Simulation summary

clean W(110), reaction Hf(NEtMe)4 → Hf(NEtMe)3* + NEtMe* (Hf(NEtMe)4 = tetrakis(ethylmethylamido)hafnium) at a full inhibitor layer of butanethiol (bound by BuSH → C4H9S* + ½ H2; 6.1 per nm²), less one molecule per cell,, surface cell area 1.48 nm², p = 10 Pa by transition-state theory on rev-vdW-DF2//r2SCAN+rVV10 (remark: not checked against measurements; from a constrained structure, not a true saddle; the reference layer relaxed to a lower form; with estimated vibrations) → log10 of the forward rate constant from the adsorbed state (s⁻¹) at 250 °C -61.5
amorphous WO3, OH coverage 4.1 nm⁻² (native WOx model), H2O adsorbed on a full inhibitor layer of trimethoxy(propyl)silane (bound by Si(nPr)(OMe)3 + H* → SiC5H13O2* + CH4O; 2.0 per nm²), surface cell area 1.46 nm², p = 10 Pa by transition-state theory on HSE06-D3(BJ)//r2SCAN+rVV10 (remark: r2SCAN+rVV10 missed its lab check on layers' densities and losses; one patch of a glass that a learned potential made) → base-10 logarithm of the equilibrium fractional coverage of the intact adsorbate at 250 °C, without reactions -8.4
bare TiN(100), reaction [C3H5O]* + Ru(EtCp)2 → EtCp* + [C3H5O]Ru(EtCp)* (Ru(EtCp)2 = bis(ethylcyclopentadienyl)ruthenium) at a full inhibitor layer of acetone (bound by acetone → C3H5O* + ½ H2; 3.4 per nm²), 1.78 nm² cell by r2SCAN+rVV10 (remark: not checked against measurements; from a constrained structure, not a true saddle) → ETS relative to the separated reactants 4.31 eV, energy barrier with respect to the adsorbed state 5.01 eV
bare Mo(110), reaction MoO2Cl2 → MoOCl2* + O* at a full inhibitor layer of 1-octanethiol (bound by OctSH → C8H17S* + ½ H2; 5.9 per nm²), less one molecule per cell,, 1.54 nm² cell by optB88-vdW//r2SCAN+rVV10 (remark: not checked against measurements; the inhibitors move aside, over an unknown barrier; the reference layer relaxed to a lower form) → reaction energy before product desorption, relative to the separated reactants -3.56 eV
clean Ru(0001), tricarbonyl(trimethylenemethane)ruthenium adsorbed on a full inhibitor layer of phenol (bound by phenol → C6H5O* + ½ H2; 2.5 per nm²), 1.57 nm² supercell by transition-state theory on r2SCAN+rVV10 (remark: not checked against measurements; with estimated vibrations) → activation energy for molecular desorption from the Arrhenius equation at 250 °C 0.51 eV, lg(A/s⁻¹) for desorption of the undissociated molecule, T = 250 °C 17.6, common logarithm of k_des in s⁻¹ for the molecularly adsorbed species leaving intact at 150 °C 11.4, common logarithm of k_des in s⁻¹ for the molecularly adsorbed species leaving intact at 250 °C 12.6
H-terminated Si(100)-(2×1), one H per surface dimer atom, reaction Si-H* + SnCl4 → Si-SnCl3* + HCl, 1.18 nm² supercell by HSE06-D3(BJ)//r2SCAN+rVV10 (remark: not checked against measurements) → reaction energy before product desorption, relative to the separated reactants -0.89 eV, E_des of the gaseous product 0.27 eV
amorphous HfO2 with 6.7 OH/nm², (cyclopentadienyl)tris(dimethylamido)hafnium adsorbed on a full inhibitor layer of 1,2,4-triazole (bound by triazole + OH* → C2H2N3* + H2O; 4.2 per nm²), 1.19 nm² supercell by rev-vdW-DF2//r2SCAN+rVV10 (remark: not checked against measurements; one patch of a glass that a learned potential made) → molecular ΔE_ads (negative for binding) -0.80 eV
bare Ir(111), HfCl4 adsorbed on a full inhibitor layer of aniline (bound by aniline → aniline*; 1.3 per nm²), 1.59 nm² cell by r2SCAN+rVV10 → shortest distance from the molecule's Cl to the surface's Ir 2.49 Å, shortest distance from the molecule's Hf to the surface's Ir 2.72 Å, precursor Hf height relative to the top of the undisturbed layer (highest heavy atom) 0.2 Å, Bader charge of the adsorbate -0.28 e